(110) zincblende InP surface, 8.3 Å thick layer by DFT-r2SCAN (remark: doubtful: it includes the strain energy of another functional's geometry) -> surface energy 0.71 J/m2; vs observed: surface energy 0.86 J/m² ((110) face, fracture surface energy)
PbSb2O6-type CaSb2O6 (space group P-31m), (11-20) surface, 10.6 Å film by DFT-PBE -> surface energy 1.19 J/m2
(010) ordered Hf0.5Zr0.5In surface (space group P21/m, monoclinic), 4.1 Å thick layer by DFT-PBEsol -> surface energy 1.42 J/m2
(0001) IrMn3 surface (space group P63/mmc, hexagonal), 6.1 Å thick layer by DFT-PBE (remark: doubtful) -> surface energy 2.79 J/m2
(001) rocksalt InTe surface, 12.6 Å thick layer by SevenNet-0 (machine-learned potential) -> surface energy 0.09 J/m2
(11-20) FeCo surface (space group R-3m, rhombohedral), 8.9 Å thick layer by MACE-MPA-0 (machine-learned potential) -> surface energy 2.38 J/m2
(100) ordered ZnS0.8Te0.2 surface (space group I-4m2, tetragonal), 5.9 Å thick layer by PET-OMat-S (machine-learned potential) -> surface energy 0.36 J/m2
(11-20) NaSbTe2 surface (space group R-3m, rhombohedral), 10.9 Å thick layer by DFT-PBEsol -> surface energy 0.42 J/m2
chalcopyrite CdGeAs2 (space group I-42d), (110) surface, 4.2 Å film by DFT (LDA) (remark: doubtful: it includes the strain energy of another functional's geometry) -> surface energy 0.58 J/m2
(11-20) CeSrO3 surface (space group P3m1, trigonal), 9.6 Å thick layer by SCAN (remark: doubtful: it includes the strain energy of another functional's geometry) -> surface energy 0.98 J/m2
(10-10) Zr2HfN3 surface (space group P-3m1, trigonal), 8.3 Å thick layer by vdW-DF-cx (remark: doubtful: it includes the strain energy of another functional's geometry) -> surface energy 3.11 J/m2
(101) CuO surface (space group P42/mmc, tetragonal), 10.1 Å thick layer by CHGNet 0.3.0 (machine-learned potential) -> surface energy 0.48 J/m2
(0001) In3Ag2 surface (space group P-3m1, trigonal), 17.5 Å thick layer by MACE-MPA-0 (machine-learned potential) -> surface energy 0.45 J/m2
(100) Hf2N2O surface (space group C2/m, monoclinic), 11.1 Å thick layer by DFT-r2SCAN -> surface energy 1.80 J/m2
In2Si2O7 (space group C2/m), (110) surface, 15.6 Å film by DFT-PBEsol -> surface energy 0.92 J/m2
NiAl (space group Pmmn), (001) surface, 15.3 Å film by DFT-PBE -> surface energy 1.21 J/m2
Al2PAs (space group P3m1), (11-20) surface, 15.7 Å film by DFT-PBE -> surface energy 0.69 J/m2
(0001) hcp Au surface (space group P63/mmc, hexagonal), 17.1 Å thick layer by DFT-r2SCAN (remark: doubtful: it includes the strain energy of another functional's geometry) -> surface energy 0.81 J/m2; vs observed: Au (Fm-3m): mean surface energy 1.4 J/m² (solid-vapor)
(11-20) MgKAs surface (space group P63mc, hexagonal), 8.9 Å thick layer by MACE-MPA-0 (machine-learned potential) -> surface energy 0.29 J/m2
(010) GeSi2N4 surface (space group P21/m, monoclinic), 4.5 Å thick layer by DFT-PBE -> surface energy 2.50 J/m2
(110) zincblende CdTe surface (space group F-43m, cubic), 20.6 Å thick layer by DFT-PBEsol -> surface energy 0.27 J/m2
(110) Au5Li2 surface (space group C2/m, monoclinic), 8.0 Å thick layer by DFT-PBE -> surface energy 0.97 J/m2
(010) NiPtSi2 surface (space group Pmc21, orthorhombic), 17.4 Å thick layer by DFT-PBEsol -> surface energy 2.34 J/m2
(110) ZnAgTi2 surface (space group P4/mmm, tetragonal), 8.0 Å thick layer by DFT-PBEsol -> surface energy 1.74 J/m2